## a free-standing (112) film of 8 cation layers cut from tetragonal (P42/nmc) Hf0.5Zr0.5O2, indexed on a 3.6 × 3.6 × 5.2 Å cell, Hf and Zr in alternate planes, with 3 HF taken up on each face per 37 Å² cell
r²SCAN+rVV10 results
remark: not checked against measurements; it may have no barrier to the lower form; sensitive to the arrangement of H; only metastable; the k-mesh can miss a band edge
electron affinity measured from the bulk EC to the mean of the two surface vacuum levels: 3.04 eV

## slab model of the monoclinic HfO2 (010) surface (P21/c, free-standing, 6 cation layers), 2 N substituted for 3 O, 1× per 26 Å² surface cell on each side
one-shot HSE06 on r²SCAN+rVV10 orbitals and geometries results
remark: not checked against measurements; the k-mesh can miss a band edge
electron affinity measured from the bulk EC to the mean of the two surface vacuum levels: 3.25 eV

## slab model of the monoclinic ZrO2 (010) surface (P21/c, free-standing, 6 cation layers), pristine surfaces, ε_biaxial = -1.5%
HSE06 on r²SCAN+rVV10 geometries results
remark: not checked against measurements; the k-mesh can miss a band edge
electron affinity measured from the bulk EC to the mean of the two surface vacuum levels: 3.64 eV